DFT results

crystal & symmetry & system & theory & half the trace of the surface stress tensor (tensile positive) [N/m] \\
\hline
Cd₃S₂Se (010) & No. 43 & Cd₂SeS termination above Cd & r2SCAN+rVV10 & 0.3 \\
vacancy-ordered double perovskite Cl₆PdRb₂ (111) & - & RbCl₃ termination above Pd & r2SCAN+rVV10 & 0.1 \\
IrO₆Sr₃ (10-1) & No. 14 & O termination above O and O & DFT-r2SCAN & 0.2 \\
CaLi₂ (110) & No. 227 & half a layer of Li termination above LiCa & DFT-r2SCAN & 0.2 \\
CsGdS₄Si (001) & No. 19 & Cs termination above S & r2SCAN+rVV10 & 0.1 \\
Au₃Ca₂Y (010) & No. 65 & Ca termination above Au & DFT-r2SCAN & 0.3 \\
Ge₂HoNi (001) & No. 63 & Ge2HoNi termination above Ge2HoNi & DFT-r2SCAN & 2.5 \\
AlIn₂Sb₃ (116) & No. 119 & AlIn2Sb3 termination above AlIn2Sb3 & r2SCAN+rVV10 & 0.5 \\
epsilon-InNi (10-10) & No. 191 & half a layer of InNi termination above In & DFT-r2SCAN & 0.8 \\
Cd₂MgSSe₂ (110) & No. 36 & MgCdSeS termination above CdSe & r2SCAN+rVV10 & 0.1 \\
HoNiSi₂ (001) & No. 63 & HoNiSi₂ termination above HoNiSi₂ & DFT-r2SCAN & 2.5 \\
Ge4SeS3 & P-1 & (1-12) surface, ending in SeS over 2 S & r2SCAN+rVV10 & 0.2 \\